| Formula | Symmetry | System | Theory | Remark | Highest zone-center phonon [cm-1] |
|---|---|---|---|---|---|
| tetragonal Cs₂SeI₄ | No. 139 | +2.4% (001) biaxial strain | HSE | without LO-TO splitting | 136 |
| rhombohedral Cd₅SSe₃Te | No. 160 | uniaxial [112̄0] strain of +2.4%, laterally clamped | r²SCAN | without LO-TO splitting | 268 |